First-principles data

monoclinic In2GaSe3 [Cm, no. 8], two-dimensional structure, 1L nanosheet | PBE+D3(BJ) | E_vac − E_CBM 4.25 eV
trigonal PdTeSe (11-20) surface [P3m1, no. 156], 3.9 Å thick | LDA | calculated band gap 0.55 eV
monoclinic HfNbO4 [P21/c, no. 14] | BLYP (remark: doubtful) | average DOS within approximately ±0.4 eV of the Fermi level 0.536 states/eV per atom
Sr2Ca2Bi2O [Imm2], (100) surface, 12.0 Å film | GGA-PBEsol (remark: doubtful) | work function φ 3.20 eV
monoclinic In2GaAl3P6 [Cm, no. 8] | HSE06@PBE | calculated band gap 2.15 eV
Co2Ni2Cu, (001)-oriented slab, ca. 12 Å thick, in the ordered crystal's own setting | PW91 | total magnetic moment per atom 0.92 μ_B/atom
cubic Na3SbO3 [I-43m, no. 217], substitutional P on the O site, 1 out of 12 | GGA-PBE (remark: doubtful: it includes the strain energy of another functional's geometry) | substitution energy 5.07 eV
Li2HfWO6 [C2] | GGA-PBE | calculated band gap 3.45 eV
WTiTe3Se, two-dimensional structure | WC | average DOS within approximately ±0.4 eV of the Fermi level 0.634 states/eV per atom | mixing energy relative to isostructural WTiTe4 and WTiSe4 sheets -14.98 meV per atom
trigonal Pb6S5Se (10-10) surface [P-3m1, no. 164], 3.6 Å thick | HSE | ionization energy 4.90 eV
Ta2C [R-3m] | r2SCAN+SOC (remark: doubtful: it includes the strain energy of another functional's geometry) | heat of formation -0.58 eV atom⁻¹ [observed: Ta2C (P-3m1): formation enthalpy = -203 kJ/mol (298 K)]
tetragonal YB2C2 [P4/mbm, no. 127] | GGA-PBEsol | mean atomic volume 10.0 A^3/atom
triclinic InGaAl5As7 [P1, no. 1], neutral As vacancy defect (site 7 of 7), 28 atoms per supercell, pure elements as reference | GGA-PBEsol (remark: doubtful: it includes the strain energy of another functional's geometry) | E_f 3.88 eV
trigonal PtHgIn [P3m1, no. 156], substitutional Cd on the In site (site 3 of 3), 1 out of 12 | GGA-PBEsol | average DOS within approximately ±0.4 eV of the Fermi level 0.385 states/eV per atom
tetragonal ordered PbS0.5Se0.5 [P4/mmm, no. 123] | PW91 (remark: doubtful: it includes the strain energy of another functional's geometry) | heat of formation -0.55 eV atom⁻¹
orthorhombic GdY5 [Amm2, no. 38], substitutional Sc on the Gd site, doped with 16.7% scandium | GGA-PBEsol | average DOS within approximately ±0.4 eV of the Fermi level 1.718 states/eV per atom | spin polarization near EF -6.37 % | net spin magnetization integrated over the cell 39.3 Bohr magnetons | highest spin magnetic moment among all atomic sites 7.301 Bohr magnetons
hexagonal CsVBr3 (11-20) surface [P63/mmc, no. 194], 11.2 Å thick | GGA-PBE (remark: not the ground state) | ionization energy 2.93 eV
orthorhombic Zn3SO2 (110) surface [Cmc21, no. 36], 15.3 Å thick | GGA-PBEsol | E_vac − E_CBM 4.78 eV
rutile GeO2 (100) surface, 6.7 Å thick | LAK (remark: doubtful: it includes the strain energy of another functional's geometry) | surface energy γ 1.23 J m⁻²
hexagonal MgS (10-10) surface [P63mc, no. 186], 6.9 Å thick | LDA | ionization energy 6.39 eV
Al2CS [R3m], Ge substituting for Al (3-fold site), 25% Ge | GGA-PBE | unit-cell parameter a 3.430 angstrom | unit-cell parameter c 19.64 angstrom | ⟨dNN⟩ (dopant site, 3-fold coordination) 2.061 angstrom | ΔV_atom/V_atom 6.150 %
orthorhombic TiPtSi2 (010) surface [Pmn21, no. 31], 10.9 Å thick | r²SCAN (remark: doubtful: it includes the strain energy of another functional's geometry) | surface energy γ 1.69 J m⁻²
trigonal MgCdAsCl (11-20) surface [P3m1, no. 156], 6.6 Å thick | PET-OMAD-S (machine-learned potential) | surface energy γ 0.28 J m⁻²
CdInAlO4 [R3m], neutral Al-on-In antisite, 28-atom cell | GGA-PBEsol | mean outward relaxation of the nearest neighbours around the defect -0.181 angstrom | maximum change in position of a host atom 0.195 angstrom